| Formula | Symmetry | Case | Method | Remark | Result | experiment |
|---|---|---|---|---|---|---|
| Pd3Ga | Pm-3m | - | r2SCAN | - | average DOS within approximately ±0.2 eV of the Fermi level 0.839 states/eV per atom; average band velocity magnitude at E$_{F}$ 3.450 10⁵ m/s | - |
| orthorhombic ordered BaMg$_{0.5}$Cd$_{1.5}$Ge$_{2}$ | C222, #21 | - | HISS | - | mean atomic volume 24.7 A^3/atom | - |
| tetragonal MnGaGe | P4/nmm, #129 | +1.5% shear deformation between [110] and [001] | LDA | - | average DOS within approximately ±0.2 eV of the Fermi level 0.642 states/eV per atom; spin polarization around the Fermi energy -15.52 %; maximum local spin moment 2.170 Bohr magnetons; total energy per atom referenced to zero strain 0.753 meV atom⁻¹; τ$_{shear}$ 1.181 GPa | unstrained MnGaGe (Cu2Sb type, P4/nmm): ordered moment = 1.66 μB (for Mn, M(I) site) |
| InSe | Pnnm | - | LDA | doubtful: it relaxed to a cell whose proportions differ from the given one's by over 8% | mean atomic volume 24.6 A^3/atom | - |
| AlP | P42/mnm | - | HSE06 | - | computed energy gap 2.52 eV | AlP (phase not stated): band gap = 2.45 eV (approximate) |
| GeTiO4 | Cmmm | - | r2SCAN | - | heat of formation -2.56 eV per atom | - |
| rhombohedral ordered In$_{0.2}$Ga$_{0.6}$Al$_{0.2}$N | R3m, #160 | - | PET-OMAD-S (machine-learned potential) | - | heat of formation -0.61 eV per atom | - |
| tetragonal Au$_{2}$ZnGeTe$_{4}$ | I$\bar{4}$2m, #121 | - | PBEsol+D3(BJ) | doubtful: it includes the strain energy of another functional's geometry | heat of formation 0.04 eV per atom | - |
| hexagonal Ti$_{6}$Al$_{2}$P | P$\bar{6}$2m, #189 | - | PBEsol | - | computed energy gap 0.00 eV | - |
| hexagonal CaCu$_{2}$Au$_{3}$ | P6/mmm, #191 | - | vdW-DF2 | - | heat of formation -0.37 eV per atom | - |
| tetragonal CdY$_{2}$ScN | P4/mmm, #123 | - | PBEsol | - | basal-plane ρλ 20.01 10⁻¹⁶ Ω m²; ρλ along the c-axis 18.54 10⁻¹⁶ Ω m²; polycrystalline Poisson's ratio ν (Hill average) 0.225; longitudinal wave velocity of the polycrystalline aggregate 5.589 km s⁻¹; shear sound speed (polycrystalline) 3.331 km s⁻¹; θ$_{D}$^el 402.9 K | - |
| orthorhombic Li$_{3}$Lu$_{2}$ScPt$_{3}$Si$_{3}$ | Imm2, #44 | - | r2SCAN | - | crystallographic density D$_{x}$ 9.693 g/cm³; mean distance to the closest neighbouring atom 2.682 Å; unit-cell parameter a 4.436 Å; cell parameter along the b axis 13.33 Å; c 6.288 Å; mean radius of the first coordination shell around the silicon site 2.804 Å | - |